α-In₂Se₃-type monolayer Al₂SSe₂ (Se-Al-S-Al-Se, bottom to top), in a form that is polar, but stacked as AbBaC, on the polar form's lattice; r²SCAN (remark: not checked against measurements); total energy referenced to the polar state: 7.68 meV per 5-atom cell
bare Ir(111) surface, reaction WF6 → WF5* + F* (dissociative adsorption), 1.02 nm² cell; transition-state theory on r²SCAN+rVV10 (remark: this method missed its lab check on barriers; the saddle may be that of another motion); common logarithm of the rate constant in s⁻¹ for the adsorbed reactant to cross the barrier at 300 °C: 7.1; common logarithm of the rate constant in s⁻¹ for the adsorbed reactant to cross the barrier at 400 °C: 7.7
cubic gallium arsenide, Se_As–O_As center, charge +1, spin 1/2, about Cs symmetry, nucleus: Ga with 2 As at 2.46 Å and 1 Se at 2.58 Å, with the most spin; HSE06 (remark: this charge is never the stable one); Voronoi spin population of the atom: 0.417 electrons; l = 0 projected spin population in the atom's PAW sphere: 0.155 electrons; local p-channel spin population (PAW-sphere projection): 0.182 electrons; atomic d spin population ρd (PAW sphere): -0.001 electrons
hydroxylated m-HfO₂(001) (7.6 μ-OH per nm²), band of the antisymmetric Hf-O stretch of OH bonded to two Hf (mixed with the antisymmetric Hf-O stretch of O bonded to two Hf and Mo; 2 modes per cell) at the reacting site before the step O-H* + O-MoO2Cl* → (O)2MoO2* + HCl (earlier: MoO2Cl2 binds at O-H and loses Cl as HCl), 1.1 nm² cell; rev-vdW-DF2 (remark: such values missed their lab check in r2SCAN+rVV10; less sure, as it couples to atoms that were held); intensity-weighted centroid of the harmonic frequencies: 524 cm^-1
hydrogen-covered 2×1 silicon (001) surface, band of the bend of SiH bonded to three Si (2 modes per cell) at the reacting site before the step H* + H* → H2(g) (at neighbouring atoms of two dimers in one row (Si-H and Sn-H)), 2.4 nm² cell; rev-vdW-DF2; intensity-weighted centroid of the harmonic frequencies: 590 cm^-1
hydroxylated α-Al₂O₃ substrate, (0001) face, bridging OH site density 15.3 nm⁻², reaction O-AlEt2* + O3 → O-AlEt(OOOEt)* (oxidant's insertion; following O-H* + AlEt3 → O-AlEt2* + C2H6; the grafted Al is bonded to one O and one OH of the surface), 1.37 nm² cell; r²SCAN+rVV10; zero-point vibrational contribution to the energy of reaction, with the separated reactants as the zero of energy and the product as the final state: 0.16 eV
cubic titanium carbide (TiC) (Fm3̄m, No. 225), diffusion of interstitial Ar, at rest Ar takes a site of C and pushes that atom out; PBEsol on rescaled r²SCAN geometries (remark: not checked against measurements; the lowest interstitial has a host atom off its site, which may take a high barrier to reach; the small cell strains the saddle, raising its energy; a lower path may have been missed); activation barrier for 3D migration neglecting zero-point vibrational energy: 5.10 eV; 3D diffusion barrier with r2SCAN zero-point correction: 5.10 eV
MgO (Fm-3m), B on Mg's site next to a vacancy of O, charge +2, spin 1/2, about Cs symmetry, nucleus: O with 6 Mg at 2.06 to 2.17 Å, 3.67 Å from the atom with the most spin, mean of 2 alike; HSE06; ¹⁷O principal hyperfine coupling constant (smallest in magnitude): -13.9 MHz; ¹⁷O principal hyperfine coupling constant (middle by magnitude): -13.9 MHz; largest-magnitude principal value of the ¹⁷O hyperfine tensor: -22.4 MHz; core correction A1c to the ¹⁷O Fermi-contact hyperfine coupling: 1.94 MHz
gas-phase ion-pair formation e⁻ + SbH2(OtBu) → SbH2⁻ + OtBu⁺ (rearranged) + e⁻; r²SCAN-D4//ωB97X-D3(BJ) (remark: not checked against measurements); thermochemical threshold at 0 K: 7.18 eV
HfO₂:(Y,W) in the polar Pca2₁ phase, on 12.5% and 6.25% of cation sites respectively, stress-free, one quasi-random Hf26Y4W2O64 cell, uniform polarization reversal with oxygen crossing the cation planes, through Pbcm; PBEsol (remark: not checked against measurements); activation barrier for ferroelectric switching: 172.5 meV per formula unit; energy difference between the reversed and initial states at fixed dopant positions: 1.5 meV per formula unit; Psp (half the switching charge along c): 70.6 μC/cm²
amorphous mixed oxide of indium, gallium and zinc in the atomic proportions 2:1:3, O atom (bonded to 3 In and 1 Zn; 3.48 Å from the defect) at interstitial H (charge +1; as a hydroxyl; nearest metals Zn at 2.4 Å, In at 2.5 Å, Zn at 2.7 Å, In at 2.7 Å and Ga at 3.0 Å); r²SCAN (remark: not checked against measurements; a learned potential made the glass; includes a lasting rearrangement of the glass; without the cell's charged background, about 0.2 eV higher per unit of positive charge; with the core hole its sign may differ); initial-state O 1s core-level binding energy shift relative to the O average in the defect-free film: 0.24 eV; initial-state O 1s core-level shift (CLS) from the same atom's binding energy in the pristine structure: 0.17 eV
pristine Au(111), surface Au atom (bonded to 9 Au, and to Cl of the adsorbate; level with the adsorbate-free surface's top heavy atom; one of 5 alike) beside the adsorbed product of the step MoCl5 → MoCl4* + Cl*, coverage 0.86 per nm²; r²SCAN+rVV10 (remark: the real surface's full reconstruction is left out; the product may have lower forms); minimum Au–Au bond length: 2.79 Å; max. Au-Au bond distance: 3.14 Å; Au–Cl(ads) bond length: 2.61 Å
(101) surface of α-cristobalite SiO₂ with a single-silanol density of 4.9 nm⁻², C atom (in C6H13O3V; bonded to H, O and 2 C) of the adsorbed product of the step O-VO(OiPr)2* + H → O-VO(OiPr)(OCMe2)* + H2 (earlier: VO(OiPr)3 binds at O-H and loses OiPr as iPrOH), coverage 0.61 per nm²; r²SCAN on r²SCAN+rVV10 geometries (remark: the product may have lower forms); ground-state partial charge on C from Bader analysis: 0.56 e; Bader charge on C in the core-hole state, including the charge of the hole: -0.55 e; number of electrons gained by the adsorbate on core-hole formation from Bader analysis, which overestimates the charge transfer: 0.11
crystalline Ga₂O₃ (C2/m), etch reaction 1/2 Ga2O3(s) + 3 CH3SH(g) → Ga(SCH3)3(g) + 1.5 H2O(g); RPBE//r²SCAN+rVV10 (remark: only r2SCAN+rVV10 has a lab check's verdict); overall reaction energy, normalised to the number of atoms removed: -0.24 eV
slab of hexagonal wurtzite Zn₀.₆₇Mg₀.₃₃O(0001) in contact on both sides with the Mo-terminated surface of short-circuited MoN(0001) electrodes, 8 cation planes thick, ordered alloy with zigzag chains of the rarer cation, NiAs-type MoN strained to fit the film, single domain; r²SCAN+rVV10 (remark: not checked against measurements; an interface reacted; carriers spilled into the film in r2SCAN+rVV10, so barriers and fields reflect a pinned band edge, not the interface); out-of-plane polarization change ΔPz from the layered hexagonal phase to the film-center structure at zero field: 81.7 μC/cm²; D at the film center: 80.9 μC/cm²
reaction HCl* → Cl* + H* on Si/Ti-terminated C54-TiSi2(131) (axes a < b < c); optB88-vdW//rev-vdW-DF2 (remark: the same calculation in rev-vdW-DF2 missed its lab check; no saddle, as the path falls straight to the products; a reactant or product has no intact minimum); Ea,app along the proposed path (gas-phase reactant as reference): -0.16 eV